First-principles data

When aqueous [Ga(HP2O7)(OH)(H2O)3]⁻ (octahedral, singlet, ligand bound by 2 phosphoryl O, protonated at phosphoryl O; ligand, in any protonation state: pyrophosphate) is calculated with B3LYP-D4/C-PCM with no outer waters, the shortest bond length from Ga to the ligand's phosphoryl O is 1.953 Å, the longest bond length from Ga to the ligand's phosphoryl O is 1.978 Å, the Ga–O distance to the hydroxido ligand is 1.907 Å, the d_min(Ga–OH2) is 2.051 Å and the length of the longest gallium–water bond is 2.082 Å.
When aqueous [Ga(C2H5O7P2)(OH)(H2O)2]⁻ (trigonal bipyramidal, singlet, ligand bound by 2 phosphoryl O, protonated at alcohol O and phosphoryl O; ligand, in any protonation state: 1-hydroxyethane-1,1-diphosphonate) is calculated with B3LYP-D4/C-PCM with no outer waters, the shortest bond length from Ga to the ligand's phosphoryl O is 1.882 Å, the longest bond length from Ga to the ligand's phosphoryl O is 1.897 Å, the Ga–O distance to the hydroxido ligand is 1.820 Å, the d_min(Ga–OH2) is 2.091 Å and the length of the longest gallium–water bond is 2.106 Å.